Within r2SCAN+rVV10, a free-standing (001) film of 6 cation layers cut from monoclinic (P21/c) Hf0.5Zr0.5O2 (Hf and Zr in alternate planes, at -3% biaxial strain, bare) (remark: not checked against measurements) is found to have an average nearest-neighbour bond length in cation plane 1 starting from the higher-vacuum-level face of 2.038 Å, an average nearest-neighbour bond length in cation plane 2 starting from the higher-vacuum-level face of 2.095 Å, an average nearest-neighbour bond length in cation plane 3 starting from the higher-vacuum-level face of 2.102 Å, an average nearest-neighbour bond length in cation plane 4 starting from the higher-vacuum-level face of 2.102 Å, an average nearest-neighbour bond length in cation plane 5 starting from the higher-vacuum-level face of 2.093 Å and an average nearest-neighbour bond length in cation plane 6 starting from the higher-vacuum-level face of 2.039 Å. a free-standing (111) film of 5 cation layers cut from polar orthorhombic (Pca21) HfO2 (polar axis c, with 1 × (O added as a peroxide) on each face per 45 Å² cell) was studied in r2SCAN+rVV10 (remark: not checked against measurements), where its layer-averaged bond length for cation layer 1 (layer 1 at the positive polar face) equals 2.137 Å, its layer-averaged bond length for cation layer 2 (layer 1 at the positive polar face) equals 2.121 Å, its layer-averaged bond length for cation layer 3 (layer 1 at the positive polar face) equals 2.122 Å, its layer-averaged bond length for cation layer 4 (layer 1 at the positive polar face) equals 2.120 Å and its layer-averaged bond length for cation layer 5 (layer 1 at the positive polar face) equals 2.123 Å. Within r2SCAN+rVV10, a free-standing ZrO$_2$ slab (parent phase: non-polar orthorhombic Pbcn, orientation: (010), cation layers: 2) (indexed on a 5.0 × 5.6 × 5.2 Å cell, bare) (remark: not checked against measurements; the Pbcn crystal isn't quite a minimum; the film left that phase as it relaxed, and what it became depends on the search) is found to have a mean metal–ligand bond distance ⟨d⟩ in metal layer 1 numbered from the surface and averaged over the two faces of 2.032 Å. Within r2SCAN+rVV10, a free-standing (100) film of 6 cation layers cut from brookite (Pbca) TiO2 (indexed on a 9.2 × 5.4 × 5.1 Å cell, with 1 HCl taken up on each face per 28 Å² cell) (remark: not checked against measurements) is found to have a mean metal–ligand bond distance ⟨d⟩ in metal layer 1 numbered from the surface and averaged over the two faces of 1.936 Å, a mean metal–ligand bond distance ⟨d⟩ in metal layer 2 numbered from the surface and averaged over the two faces of 1.940 Å and a mean metal–ligand bond distance ⟨d⟩ in metal layer 3 numbered from the surface and averaged over the two faces of 1.944 Å.